precursor complex in the gas-phase ligand metathesis of PtHF5 with AlH3 giving PtH2F4 and AlH2F, triplet by ωB97X-D3(BJ) -> fluorine–aluminum interatomic distance for the additional bond joining the reactants 1.95 Å, Mayer bond order of the additional F–Al bond between the two reactants 0.44, net Hirshfeld charge on the first reactant moiety -0.12 e, fragment spin population of reactant 1 1.03
gas-phase dissociation SeMe(tBu) → Se(tBu) + CH3 by B2GP-PLYP-D3(BJ)//ωB97X-D3(BJ) (remark: not checked against measurements) -> bond dissociation energy at 0 K 2.58 eV
reaction Hacac* → acac* + H* on Al/Cu-terminated θ-CuAl2(101), Hacac: acetylacetone (enol), acac: acetylacetonate by harmonic transition-state theory on RPBE//rev-vdW-DF2 (remark: the reactant is unbound in this method, so this means little) -> lg(k_fwd/s⁻¹) at 200 °C 13.0, lg(k_fwd/s⁻¹) at 300 °C 13.1, lg(k_fwd/s⁻¹) at 400 °C 13.1
In2O3 (Ia-3) doped with iodine to 9.5×10²⁰ cm⁻³ (2.08% of the oxygen sites), periodic array of neutral dopants, at the undoped r2SCAN lattice, no spin-orbit coupling by DFT (r2SCAN) (remark: not checked against measurements) -> impurity potential seen by electrons 1.21 eV from EC at a crystal momentum transfer of 0.62 Å⁻¹ (rms matrix element × V_cell) 32 eV Å³